DFT results

[MACE-MPA-0 (machine-learned potential)] Ti2N2ClBr, neutral Br_Cl center in a sheet, 24-atom supercell, referenced to the pure elements: E_f = 0.35 eV
[GGA-PBEsol] BC8 germanium, neutral V_Ge center, 32-atom supercell, referenced to the pure elements: E_f = 1.04 eV [expt.: Ge (Fd-3m): vacancy formation energy = 2.01 eV (from quenched-in thermal acceptors, quenching and annealing)]
[GGA-PBE] KMnAs [P4/nmm], neutral O_i center, 24-atom supercell, referenced to the pure elements (remark: doubtful: it includes the strain energy of another functional's geometry): E_f = -0.33 eV
[DFT-LDA] Nb2W2S7Se [Pm], neutral V_S center (site 7 of 7), 24-atom supercell, referenced to the pure elements (remark: doubtful: it includes the strain energy of another functional's geometry): E_f = 3.76 eV
[r2SCAN+D3(BJ)] W2MoS5Te [Cm], neutral S_i center, 27-atom supercell, referenced to the pure elements: E_f = 2.53 eV
[r²SCAN] Au3AgIn [P3m1], neutral V_Au center (next to 2 Ag, 6 Au and 3 In), 30-atom supercell, referenced to the pure elements: E_f = 0.70 eV
[RPBE] Ga4PAs3 [I-42m], neutral V_P center, 32-atom supercell, referenced to the pure elements (remark: doubtful: it includes the strain energy of another functional's geometry): E_f = 2.91 eV
[MACE-MPA-0+D3(BJ) (machine-learned potential)] Mg2GeSiO6 [R3], neutral V_Mg center (site 1 of 2), 40-atom supercell, referenced to the pure elements: E_f = 7.60 eV
[DFT-LDA] NaCrSe2 [R-3m], neutral V_Na center, 28-atom supercell, referenced to the pure elements (remark: doubtful: it includes the strain energy of another functional's geometry): E_f = 2.10 eV
[BLYP] Ga2S2Te [I4_1md], neutral Ga_i center, 30-atom supercell, referenced to the pure elements (remark: doubtful: it includes the strain energy of another functional's geometry): E_f = 1.78 eV
[GGA-PBE] Ti3MoAl2N2 [P3m1], neutral V_Mo center, 32-atom supercell, referenced to the pure elements: E_f = 1.16 eV
[GGA-PBEsol] HfTiNb2N4 [Pmm2], neutral V_N center (next to 2 Hf, 2 Nb and 2 Ti), 32-atom supercell, referenced to the pure elements: E_f = 3.18 eV
[DFT-LDA] PdPTe [Cm], neutral V_Te center, 24-atom supercell, referenced to the pure elements: E_f = 1.51 eV
[PET-MAD-S 1.6 (machine-learned potential)] W2Mo3 [C2/m], neutral V_Mo center (site 1 of 2), tungsten-rich, 25 atoms/cell: E_f = 3.10 eV
[PBE+D3(BJ)] beta-carborundum, neutral C_i center, carbon-rich, 54 atoms/cell (remark: doubtful: it includes the strain energy of another functional's geometry): E_f = 7.00 eV
[SevenNet-l3i5 (machine-learned potential)] GeSi3 [P3m1], neutral V_Ge center (site 1 of 3), silicon-rich, 48 atoms/cell: E_f = 2.46 eV
[PET-OMat-S (machine-learned potential)] demicheleite-(I) (bismuth sulfide iodide), neutral V_I center, 24-atom supercell, referenced to the pure elements (remark: doubtful: it relaxed to a cell whose proportions differ from the given one's by over 8%): E_f = 1.55 eV
[SevenNet-0+D3(BJ) (machine-learned potential)] CdZnSe2 [Pmc21], neutral Cd vacancy, 32-atom cell, from the pure elements: E_f = 2.22 eV
[r²SCAN] TaMoCN [P-6m2], neutral V_C center, 32-atom supercell, referenced to the pure elements: E_f = 1.39 eV
[rev-vdW-DF2] Bi2CoAlO6 [Pmm2], neutral V_O center (next to 1 Al), 30-atom supercell, referenced to the pure elements (remark: not the ground state): E_f = 3.63 eV
[GGA-PBE] Ba2LaTaO6 [R-3], neutral Ba vacancy, 30-atom cell, from the pure elements: E_f = 8.04 eV
[GGA-PBEsol] InGaO3 [Cm], neutral V_Ga center (4-fold site), 30-atom supercell, referenced to the pure elements: E_f = 8.78 eV
[GGA-PBE] Cd2Zn3S5 [Cm], neutral Zn interstitial, 30-atom cell, from the pure elements (remark: doubtful: it includes the strain energy of another functional's geometry): E_f = 2.85 eV
[PET-OMat-S (machine-learned potential)] ZnGaPS [R3m], neutral V_Ga center, 28-atom supercell, referenced to the pure elements: E_f = 4.39 eV
[PET-OMat-S+D3(BJ) (machine-learned potential)] MgZnGe2Sb4 [I-4], neutral Sb-on-Zn antisite, 32-atom cell, from the pure elements: E_f = 1.33 eV
[GGA-PBE] GeSi9 [R3m], neutral V_Si center (site 4 of 9), silicon-rich, 30 atoms/cell (remark: doubtful: it includes the strain energy of another functional's geometry): E_f = 3.19 eV
[PBE+D3] InGaS2 [R3m], neutral In-on-Ga antisite, 28-atom cell, from the pure elements (remark: doubtful: it includes the strain energy of another functional's geometry): E_f = 0.21 eV
[PET-OMat-S (machine-learned potential)] GeSi4C4Sn [P3m1], neutral V_C center (site 1 of 4), 30-atom supercell, referenced to the pure elements: E_f = -1.12 eV
[PBE+D3(BJ)] NbMo2S3Se3 [P3m1], neutral S_Mo center (site 1 of 2), 36-atom supercell, referenced to the pure elements: E_f = 5.39 eV
[r²SCAN] In2AlAs3 [I-4m2], neutral V_In center, 30-atom supercell, referenced to the pure elements: E_f = 4.04 eV
[r²SCAN] YScCo4B4 [P4/mmm], neutral Y_Co center, 40-atom supercell, referenced to the pure elements: E_f = 5.48 eV
[PBE+D3(BJ)] W3MoSe4Te4 [Cm], neutral V_W center (next to 5 Se and 1 Te), 24-atom supercell, referenced to the pure elements: E_f = 4.09 eV